First-principles data

Calculations on the (110) surface of Ba4SbBr5 (space group C2/m) (14.2 Å film) with DFT-HSE06 yield a calculated band gap of 2.08 eV. Calculations on RhAgCu5Ta (space group P4/mmm) with optB88-vdW yield a calculated band gap of 0.00 eV. Calculations on a SrPbSe2(110) slab (space group P4/mmm) (thickness t = 18.4 Å) with HISS+SOC yield a calculated band gap of 0.99 eV. Calculations on Nb4Ru (space group C2/m) with HSE03+SOC yield a calculated band gap of 0.00 eV. With SCAN+rVV10, we obtain for InAl3As3Sb (space group R3m) a calculated band gap of 0.74 eV. Calculations on the (11-20) surface of InSiO3 (space group P-31m) (9.5 Å film) with DFT-r2SCAN yield a calculated band gap of 2.96 eV. Calculations on the (11-20) surface of Cu2Al3 (space group P-3m1) (6.1 Å film) with DFT-HSE06 yield a calculated band gap of 0.00 eV. With DFT-HSE06, we obtain for a Mg3Y3Pd2Au(10-10) slab (space group P-62m) (thickness t = 6.4 Å) a calculated band gap of 0.00 eV. Calculations on a Mg5Zn(11-20) slab (space group P-6m2) (thickness t = 4.7 Å) with r2SCAN+D3(BJ) yield a calculated band gap of 0.00 eV. Calculations on Bi3Se4 (space group R-3m) with DFT (LDA) yield a calculated band gap of 0.00 eV. Calculations on TiOsRuSi (space group F-43m) with DFT-HSE06 yield a calculated band gap of 0.79 eV. With revTPSS, we obtain for CaSnS2 (space group P4/nmm) a calculated band gap of 0.46 eV. With EV93, we obtain for LiBeAs (space group P63mc) a calculated band gap of 1.38 eV. With HISS+SOC, we obtain for a sheet of TaMoS4 (space group Pmma) (1 layer) a calculated band gap of 0.00 eV. With HSE06+D3, we obtain for a sheet of Hf4SnSe9Te (space group Cm) (2 layers) a calculated band gap of 0.61 eV. Calculations on Mg3ZnIn4As4Se4 (space group R3m) with DFT-HSE06 yield a calculated band gap of 1.27 eV. Calculations on a CaMg2AsSb(11-20) slab (space group P3m1) (thickness t = 9.0 Å) with DFT-PBEsol yield a calculated band gap of 1.10 eV. With r2SCAN+rVV10, we obtain for CaMgSc2Zn4 (space group R-3m) a calculated band gap of 0.00 eV. With HSEsol, we obtain for AgSbF6 (space group Fm-3m) a calculated band gap of 3.27 eV. Calculations on the (101) surface of Ba3Y2O6 (space group I4/mmm) (8.5 Å film) with DFT-HSE06 yield a calculated band gap of 3.78 eV. Calculations on a LaIn3Bi2(001) slab (space group C2/c) (thickness t = 13.8 Å) with DFT-HSE06 yield a calculated band gap of 0.00 eV. Calculations on a (100) film of CaLa2Pd (about 11 Å thick (on the ordered crystal's own axes)) with HSE12s yield a calculated band gap of 0.00 eV. With DFT-HSE06, we obtain for B1 AlN a calculated band gap of 6.09 eV. Experimentally, AlN (wurtzite, P63mc) has a band gap of 6.2 eV (300 K, direct). Calculations on the (10-10) surface of Ru2Ir2CuAl3 (space group R-3m) (6.1 Å film) with DFT-HSE06 yield a calculated band gap of 0.00 eV.